[r2SCAN] amorphous ternary oxide containing indium and gallium in a mole ratio of 1 to 2, O atom (bonded to 1 In and 2 Ga; 3.29 Å from the defect) at interstitial H (charge -1; as a hydroxyl; nearest metals Ga at 2.4 Å, In at 2.8 Å, Ga at 2.9 Å, Ga at 3.1 Å and Ga at 3.4 Å) (remark: not checked against measurements; a learned potential made the glass; metals trap two of the electrons, and in HSE06 such forms are almost never as stable as charge +1; without the cell's charged background, about 0.2 eV higher per unit of positive charge; with the core hole its sign may differ): initial-state contribution to the O 1s binding energy shift from the average over O atoms in the defect-free film = -0.85 eV, initial-state O 1s core-level binding energy shift relative to the same atom in the defect-free structure = 0.01 eV
[r2SCAN] amorphous In-Ga-Zn oxide (In:Ga:Zn = 1:1:2), O atom (neighbours Zn at 1.91 Å (which has 4 O), Zn at 1.96 Å (5 O), Zn at 2.03 Å (4 O), Zn at 2.05 Å (4 O); 2.58 Å from the defect) at interstitial H (charge -1; as H on metal; nearest metals Zn at 1.8 Å, Zn at 1.8 Å, Zn at 2.5 Å, Zn at 2.7 Å and In at 3.0 Å) (remark: not checked against measurements; a learned potential made the glass; usually not the lowest form at this charge; without the cell's charged background, about 0.2 eV higher per unit of positive charge; with the core hole its sign may differ): initial-state contribution to the O 1s binding energy shift from the average over O atoms in the defect-free film = -0.28 eV, initial-state O 1s core-level binding energy shift relative to the same atom in the defect-free structure = -0.55 eV
[r2SCAN] InGaZnO4 in the amorphous phase, O atom (bonded to 2 In and 2 Zn; 3.85 Å from the defect) at an O vacancy with one H 2.7 Å away (charge -1; as H on metal; the missing O was bonded to 1 In and 2 Zn; the metals nearest to the vacant site are Zn at 1.2 Å, Zn at 1.8 Å, In at 2.3 Å, Ga at 2.9 Å and Ga at 2.9 Å) (remark: not checked against measurements; a learned potential made the glass; metals trap two of the electrons, and in HSE06 such forms are almost never as stable as charge +1; without the cell's charged background, about 0.2 eV higher per unit of positive charge; with the core hole its sign may differ): initial-state contribution to the O 1s binding energy shift from the average over O atoms in the defect-free film = -0.36 eV, initial-state O 1s core-level binding energy shift relative to the same atom in the defect-free structure = -0.02 eV
[r2SCAN] In-Ga-Zn oxide (amorphous, 2:1:1 metal atomic ratio), O atom (neighbours Zn at 2.05 Å (which has 4 O), In at 2.16 Å (5 O), In at 2.16 Å (5 O), In at 2.38 Å (6 O); 2.57 Å from the defect) at an O vacancy holding one H (charge -1; as H on metal; the missing O was bonded to 1 Ga and 2 Zn; nearest metals Zn at 1.6 Å, Ga at 1.6 Å, Zn at 2.6 Å, Zn at 2.7 Å and Zn at 3.4 Å) (remark: not checked against measurements; a learned potential made the glass; it may ionize in a larger cell; metals trap two of the electrons, and in HSE06 such forms are almost never as stable as charge +1; without the cell's charged background, about 0.2 eV higher per unit of positive charge; with the core hole its sign may differ): initial-state contribution to the O 1s binding energy shift from the average over O atoms in the defect-free film = -0.22 eV, initial-state O 1s core-level binding energy shift relative to the same atom in the defect-free structure = -0.35 eV
[r2SCAN] amorphous In-Ga-Zn oxide (In:Ga:Zn = 2:3:1), O atom (bonded to 4 In; 3.44 Å from the defect) at an O vacancy (charge +2; the missing O was bonded to 4 In; nearest metals In at 2.0 Å, In at 2.3 Å, In at 2.3 Å, In at 2.4 Å and Ga at 3.8 Å) (remark: not checked against measurements; a learned potential made the glass; includes a lasting rearrangement of the glass; without the cell's charged background, about 0.2 eV higher per unit of positive charge; with the core hole its sign may differ): initial-state contribution to the O 1s binding energy shift from the average over O atoms in the defect-free film = 0.15 eV, initial-state O 1s core-level binding energy shift relative to the same atom in the defect-free structure = -0.11 eV
[r2SCAN] amorphous In-Zn oxide (In:Zn = 1:3), O atom (bonded to 1 In and 3 Zn; 3.01 Å from the defect) at an O vacancy holding one H (charge +1; as H on metal; the missing O was bonded to 4 Zn; nearest metals Zn at 1.9 Å, Zn at 2.0 Å, Zn at 2.1 Å, Zn at 2.7 Å and Zn at 3.4 Å) (remark: not checked against measurements; a learned potential made the glass; without the cell's charged background, about 0.2 eV higher per unit of positive charge; with the core hole its sign may differ): initial-state contribution to the O 1s binding energy shift from the average over O atoms in the defect-free film = 0.44 eV, initial-state O 1s core-level binding energy shift relative to the same atom in the defect-free structure = 0.29 eV
[r2SCAN] In-Ga-Zn oxide (amorphous, 3:1:2 metal atomic ratio), O atom (bonded to 1 In, 1 Ga and 1 Zn; to 2 In, 1 Ga and 1 Zn without the defect; 3.61 Å from the defect) at an O vacancy (charge +2; the missing O was bonded to 2 In and 1 Zn; nearest metals Zn at 2.2 Å, In at 2.3 Å, In at 2.4 Å, Zn at 2.7 Å and In at 3.0 Å) (remark: not checked against measurements; a learned potential made the glass; includes a lasting rearrangement of the glass; without the cell's charged background, about 0.2 eV higher per unit of positive charge; with the core hole its sign may differ): initial-state contribution to the O 1s binding energy shift from the average over O atoms in the defect-free film = 0.23 eV, initial-state O 1s core-level binding energy shift relative to the same atom in the defect-free structure = -0.13 eV
[r2SCAN] In-Ga-Zn oxide (amorphous, 1:3:6 metal atomic ratio), O atom (bonded to 2 Ga and 2 Zn; 2.90 Å from the defect) at interstitial H (charge -1; as H on metal; nearest metals Zn at 1.6 Å, In at 2.2 Å, Zn at 2.6 Å, Ga at 2.7 Å and Ga at 3.1 Å) (remark: not checked against measurements; a learned potential made the glass; usually not the lowest form at this charge; includes a lasting rearrangement of the glass; without the cell's charged background, about 0.2 eV higher per unit of positive charge; with the core hole its sign may differ): initial-state contribution to the O 1s binding energy shift from the average over O atoms in the defect-free film = 0.55 eV, initial-state O 1s core-level binding energy shift relative to the same atom in the defect-free structure = 0.06 eV
[r2SCAN] amorphous ternary oxide containing gallium and zinc in a mole ratio of 5 to 1, O atom (bonded to 2 Ga and 2 Zn; to 2 Ga and 1 Zn without the defect; 2.83 Å from the defect) at an O vacancy holding one H (charge -1; as H on metal; the missing O was bonded to 3 Ga; nearest metals Ga at 1.8 Å, Ga at 1.8 Å, Ga at 2.5 Å, Ga at 3.4 Å and Ga at 3.7 Å) (remark: not checked against measurements; a learned potential made the glass; metals trap two of the electrons; without the cell's charged background, about 0.2 eV higher per unit of positive charge; with the core hole its sign may differ): initial-state contribution to the O 1s binding energy shift from the average over O atoms in the defect-free film = -0.02 eV, initial-state O 1s core-level binding energy shift relative to the same atom in the defect-free structure = 0.22 eV
[r2SCAN] In-Ga-Zn oxide (amorphous, 1:4:1 metal atomic ratio), O atom (bonded to 3 Ga and 1 Zn; 3.77 Å from the defect) at an O vacancy holding two H (charge +2; as one H on metal and a hydroxyl; the missing O was bonded to 2 Ga and 1 Zn; nearest metals Ga at 1.8 Å, Ga at 1.9 Å, Zn at 2.6 Å, Ga at 2.9 Å and Ga at 3.7 Å) (remark: not checked against measurements; a learned potential made the glass; without the cell's charged background, about 0.2 eV higher per unit of positive charge; with the core hole its sign may differ): initial-state contribution to the O 1s binding energy shift from the average over O atoms in the defect-free film = 0.25 eV, initial-state O 1s core-level binding energy shift relative to the same atom in the defect-free structure = 0.12 eV
[r2SCAN] amorphous In-Ga-Zn oxide (In:Ga:Zn = 1:2:1), O atom (bonded to 2 In and 2 Ga; 3.77 Å from the defect) at interstitial H (charge -1; as a hydroxyl; nearest metals Zn at 2.3 Å, Zn at 2.4 Å, Zn at 2.6 Å, Ga at 2.8 Å and Ga at 3.5 Å) (remark: not checked against measurements; a learned potential made the glass; metals trap two of the electrons, and in HSE06 such forms are almost never as stable as charge +1; includes a lasting rearrangement of the glass; without the cell's charged background, about 0.2 eV higher per unit of positive charge; with the core hole its sign may differ): initial-state contribution to the O 1s binding energy shift from the average over O atoms in the defect-free film = 0.20 eV, initial-state O 1s core-level binding energy shift relative to the same atom in the defect-free structure = -0.03 eV
[r2SCAN] amorphous ternary oxide containing indium and zinc in a mole ratio of 1 to 2, O atom (bonded to 4 In; 2.74 Å from the defect) at interstitial H (charge +1; as a hydroxyl; nearest metals In at 2.5 Å, In at 2.5 Å, In at 2.6 Å, In at 2.7 Å and In at 3.5 Å) (remark: not checked against measurements; a learned potential made the glass; includes a lasting rearrangement of the glass; without the cell's charged background, about 0.2 eV higher per unit of positive charge; with the core hole its sign may differ): initial-state contribution to the O 1s binding energy shift from the average over O atoms in the defect-free film = -0.21 eV, initial-state O 1s core-level binding energy shift relative to the same atom in the defect-free structure = -0.12 eV
[r2SCAN] In-Ga-Zn oxide (amorphous, 2:1:3 metal atomic ratio), O atom (bonded to 1 In, 1 Ga and 2 Zn; 3.12 Å from the defect) at interstitial H (charge -1; as a hydroxyl; nearest metals Zn at 2.4 Å, Ga at 2.4 Å, In at 2.6 Å, In at 2.8 Å and Zn at 3.0 Å) (remark: not checked against measurements; a learned potential made the glass; metals trap two of the electrons, and in HSE06 such forms are almost never as stable as charge +1; without the cell's charged background, about 0.2 eV higher per unit of positive charge; with the core hole its sign may differ): initial-state contribution to the O 1s binding energy shift from the average over O atoms in the defect-free film = -0.13 eV, initial-state O 1s core-level binding energy shift relative to the same atom in the defect-free structure = -0.03 eV
[r2SCAN] amorphous In-Zn oxide (In:Zn = 1:5), O atom (bonded to 4 Zn; 3.98 Å from the defect) at interstitial H (charge -1; as H on metal; nearest metals Zn at 1.7 Å, Zn at 1.8 Å, Zn at 2.2 Å, Zn at 2.7 Å and Zn at 2.7 Å) (remark: not checked against measurements; a learned potential made the glass; usually not the lowest form at this charge; without the cell's charged background, about 0.2 eV higher per unit of positive charge; with the core hole its sign may differ): initial-state contribution to the O 1s binding energy shift from the average over O atoms in the defect-free film = 0.04 eV, initial-state O 1s core-level binding energy shift relative to the same atom in the defect-free structure = -0.05 eV
[r2SCAN] amorphous In-Ga oxide (In:Ga = 1:1), O atom (bonded to 2 In and 1 Ga; 3.92 Å from the defect) at an O vacancy (charge +2; the missing O was bonded to 1 In and 2 Ga; nearest metals Ga at 1.9 Å, Ga at 2.1 Å, In at 2.4 Å, In at 3.4 Å and In at 3.6 Å) (remark: not checked against measurements; a learned potential made the glass; without the cell's charged background, about 0.2 eV higher per unit of positive charge; with the core hole its sign may differ): initial-state contribution to the O 1s binding energy shift from the average over O atoms in the defect-free film = 0.41 eV, initial-state O 1s core-level binding energy shift relative to the same atom in the defect-free structure = 0.06 eV
[r2SCAN] amorphous In2O3, O atom (neighbours In at 2.10 Å (which has 4 O), In at 2.17 Å (5 O), In at 2.24 Å (6 O), In at 2.41 Å (5 O); 2.57 Å from the defect) at an O vacancy (charge +2; the missing O was bonded to 3 In; nearest metals In at 2.2 Å, In at 2.4 Å, In at 2.6 Å, In at 3.0 Å and In at 3.4 Å) (remark: not checked against measurements; a learned potential made the glass; without the cell's charged background, about 0.2 eV higher per unit of positive charge; with the core hole its sign may differ): initial-state contribution to the O 1s binding energy shift from the average over O atoms in the defect-free film = 1.34 eV, initial-state O 1s core-level binding energy shift relative to the same atom in the defect-free structure = 0.83 eV